DFT results

formula  space group  functional  remark  energy of formation [eV per atom]
Sc₃Ir₂In₃  P6̄2m  vdW-DF-cx  doubtful: it includes the strain energy of another functional's geometry  -0.7